Simulation summary

Calculations on Li2MgGeBr6 (R3, rhombohedral) with r2SCAN+rVV10 shifted to the HSE06 gap yield a direct absorption edge (α = 1 μm⁻¹) of 4.26 eV, a calculated energy difference ΔE (absorption onset minus band gap) of 0.13 eV, a direct absorption edge (α = 10 μm⁻¹) of 4.29 eV, an α_dir(589 nm) of 0.00 per μm and a theoretical maximum power conversion efficiency of a 0.5 μm thick solar cell from direct absorption of 0.0 %.
With r2SCAN+rVV10, we obtain for C16H17BrN2O4 (P-1, triclinic) a C–H nearest-neighbor distance of 1.08 Å, a C–O nearest-neighbor distance of 1.22 Å, a C–N nearest-neighbor distance of 1.30 Å, a shortest C–C distance of 1.37 Å and a C–Br nearest-neighbor distance of 2.00 Å.
Calculations on NaLi3GeO4 (I41/a, tetragonal) with DFT (r2SCAN) yield a Ge–O nearest-neighbor distance of 1.75 Å, a Li–O nearest-neighbor distance of 1.85 Å and a Na–O nearest-neighbor distance of 2.43 Å.
With r2SCAN+rVV10, we obtain for NbI5Br (Cm, monoclinic) an orbital-resolved DOS at EF for Nb 4d (eV⁻¹ per Nb atom) of 0.10, an orbital-resolved DOS at EF for I 5p (eV⁻¹ per I atom) of 0.082 and an orbital-resolved DOS at EF for Br 4p (eV⁻¹ per Br atom) of 0.015.
Calculations on SrMg6Cu2 (P4/mmm, tetragonal) with DFT (r2SCAN) yield a plasma energy of 6.31 eV, a root-mean-square Fermi velocity of 8.93 ×10⁵ m/s, a figure of merit ρ0λ of 11.5 ×10⁻¹⁶ Ω m², a minimum plasma energy ħω_p of 5.47 eV, a largest intraband plasma frequency of 6.69 eV and a ρλ product along the best axis of 10.2 ×10⁻¹⁶ Ω m².
Calculations on La3Pt2Ge4 (C2/m) with DFT (r2SCAN) yield a mean La Bader volume of 22.3 Å³, a mean Pt Bader volume of 25.1 Å³ and a mean Ge Bader volume of 21.8 Å³.
With DFT (r2SCAN), we obtain for SrLaPd4Sn2 (P-6m2) a N(EF) including spin-orbit coupling of 0.54 per eV per atom.
Calculations on Cr2TiTe4 (Cm, monoclinic) with hybrid DFT (HSE06) yield a calculated Eg of 0.00 eV.